r²SCAN+rVV10 run on one CO2 molecule on free-standing pristine hexagonal bilayer SiO2, in its physisorption well finished: shortest distance from the molecule's O to the sheet's O = 3.19 Å, longest C-O bond length in the molecule = 1.169 Å, largest atomic shift in the 2D host lattice = 0.03 Å, net spin magnetisation = 0.00 μ_B